| formula | space group | functional | result |
|---|---|---|---|
| BiZnF6 (bismuth zinc fluoride) | No. 163 | DFT-r2SCAN | C11 38.2 GPa; C12 8.8 GPa; C13 22.4 GPa; C33 78.2 GPa; C44 38.5 GPa; C15 5.0 GPa |
| AgGaCr4S8 (silver gallium chromium sulfide) | No. 216 | DFT-r2SCAN | C11 131 GPa; C12 70.4 GPa; C44 43.0 GPa |
| Sc3Hf2N4 (scandium hafnium nitride) | No. 12 | DFT-r2SCAN | C11 343 GPa; C12 101 GPa; C13 116 GPa; C22 363 GPa; C23 85.5 GPa; C33 411 GPa |
| LaY3Mo4O14 | P-1 | r2SCAN+U | C45 -0.6 GPa; C46 -0.7 GPa; C56 -5.6 GPa |